Calculated properties

transition-state theory on optB88-vdW//r²SCAN+rVV10 (no better than guessing on published processes) predicts that the initial uptake of MoCl5 with no inhibitor on bare Mo(110) versus α-cristobalite SiO2(101) with 4.9 NH2 per nm² (partial pressure of the precursor: 10 Pa) (remark: r2SCAN+rVV10 missed its lab check on sticking probabilities; first steps on ideal surfaces, not a film's selectivity; the slab has a lower form; this approach missed its lab check on selectivity; uptake on Mo(110) may be too high) has a log10 of the uptake rate on Mo(110) over that on aminated cristobalite (250 °C) of 0.0, a log10 of the uptake rate on Mo(110) over that on aminated cristobalite (400 °C) of 0.0 and a log10 of the uptake rate on Mo(110) over that on aminated cristobalite (550 °C) of 0.1.